{"compound": "ZnPbSSe", "space_group": "R3m, #160", "method": "revPBE", "remark": "doubtful: it includes the strain energy of another functional's geometry", "formation energy [eV per atom]": -0.48}
{"compound": "Cs2CuYBr6", "space_group": "Fm-3m, #225", "method": "PBEsol", "lowest optical phonon at the zone centre (negative if imaginary) [cm⁻¹]": 21.37}
{"compound": "FeMnO2", "space_group": "C2/m, #12", "method": "revPBE", "remark": "doubtful", "density of states within about 0.4 eV of the Fermi level [states/eV per atom]": 0.654}
{"compound": "rhombohedral GeSe", "space_group": "R3m", "method": "LDA", "formation energy [eV per atom]": -0.25, "measured": "GeSe (Pnma): formation enthalpy = -50.3 kJ/mol, or -0.261 eV/atom (298.15 K, fluorine combustion calorimetry)"}
{"compound": "GdRu2", "space_group": "Fd-3m, #227", "method": "PBEsol", "remark": "not the ground state", "calculated band gap [eV]": 0.00}
{"compound": "PtS", "space_group": "P42/mmc", "method": "r²SCAN", "lowest optical phonon at the zone centre (negative if imaginary) [cm⁻¹]": 108.0}
{"compound": "ZrGeSiN4", "space_group": "Pm, #6", "method": "PBE", "mean electron effective mass [electron masses]": 0.63}
{"compound": "MgSi2", "space_group": "R-3m, #166", "system": "+0.8% uniaxial strain along [0001]", "method": "CHGNet 0.3.0 (machine-learned potential)", "volume [Å³ per atom]": 19.6}
{"compound": "B2NP", "space_group": "P-6m2, #187", "method": "rev-vdW-DF2", "bulk modulus [GPa]": 91}
{"compound": "ordered GaSe0.625S0.375", "space_group": "P3m1, #156", "system": "-4.5% biaxial strain in the (0001) plane, other dimensions held", "method": "PBE+D3(BJ)", "mean distance to the nearest neighbour [Å]": 2.377, "shortest distance from Ga to its first shell of neighbours [Å]": 2.323, "longest distance from Ga to its first shell of neighbours [Å]": 2.433}
{"compound": "ordered SnS1.75Se0.25", "space_group": "R3m, #160", "method": "PBEsol", "remark": "doubtful", "hole mass (harmonic mean over directions) [m_e]": 0.892}
{"compound": "Sn3PtSe8", "space_group": "P-1, #2", "system": "on the lattice of Sn3PtS8", "method": "PBE+D3(BJ)", "remark": "doubtful: the gap is so narrow that the bands may be crossed or inverted", "calculated band gap [eV]": 0.07}